[r2SCAN+D3(BJ)] ScPd5Ag2 (I4/mmm), (100) surface, 8.0 Å film: vacuum work function = 4.5 eV
[DFT-r2SCAN] Tc2P3 (C2/m), neutral interstitial C, 30-atom cell, P-rich: defect formation energy = 3.3 eV
[r2SCAN+SOC] Ta2Te3, S-on-Te substitution (site 2 of 3) in a sheet, 1 in 18: average DOS within approximately ±0.4 eV of the Fermi level = 0.424 states/eV per atom
[DFT-HSE06] MgZnSn (Cmc21), Co-on-Zn substitution, 1 in 8: average DOS within approximately ±0.4 eV of the Fermi level = 0.230 states/eV per atom
[HISS+SOC] RbMgAgTe2 (I-4m2), (1 0 0) surface, 6.7 Å film (remark: doubtful: it includes the strain energy of another functional's geometry): specific surface energy = 0.4 J/m²
[DFT-PBEsol] Sc3SeS2 (Immm), (0 0 1) surface, 5.6 Å film: specific surface energy = 1.3 J/m²
[DFT-HSE06] In5Ge, thin (010)-oriented layer, about 8 Å thick, with Al for the outermost In: calculated energy band gap = 0.0 eV
[DFT (LDA)] CaInAlF6 (P312), neutral interstitial H, 27-atom cell, from the pure elements (remark: doubtful: it includes the strain energy of another functional's geometry): defect formation energy = 1.6 eV
[DFT-PBEsol] Mo7CrN8 (P3m1), W-on-Mo substitution (site 3 of 3), 1 in 14: average DOS within approximately ±0.4 eV of the Fermi level = 0.435 states/eV per atom
[MS-B86bl] TaNiSi (R-3m), (11-20) surface, 5.8 Å film: vacuum work function = 4.2 eV
[DFT-HSE06] PbS2 (Pa-3): cell parameter a = 6.937 Å, ρ = 5.398 g/cc, avg. NN distance rNN = 2.379 Å, minimum interatomic distance = 2.073 Å
[DFT-PBEsol] Cs2KNiF6 (Fm-3m): average DOS within approximately ±0.4 eV of the Fermi level = 0.288 states/eV per atom, spin polarization ratio near the Fermi energy = 93.44 %, highest spin magnetic moment among all atomic sites = 0.790 μB
[SCAN0] kurgantaite (SrCaH2B5O10Cl), Si-on-B substitution (site 5 of 5), 1 in 10 (remark: doubtful: a hybrid seldom loses a moment, so this one has probably kept a false state from its start): calculated maximum bandgap in the neighbourhood of the Fermi energy = 5.247 eV, calculated energy of the lowest unoccupied state relative to the highest occupied state = 0.000 eV, net spin magnetization integrated over the cell = 0.000 μB, highest spin magnetic moment among all atomic sites = 0.000 μB
[PBEsol+DMFT] CoAs2O6 (P-31m), (10-11) surface, 9.1 Å film (remark: not the ground state): max. long-lived d moment (PM state) = 2.941 μB, maximum equal-time d-shell moment = 2.954 μB
[MACE-MPA-0 (machine-learned potential)] Ti2Mo3Si3 (Ibam): heat of formation = -0.6 eV/atom
[r2SCAN+D3(BJ)-ATM] β-Ga2O3 (C2/m), Zr substituting for Ga (4-fold site), 1 in 12: substitution energy = -1.3 eV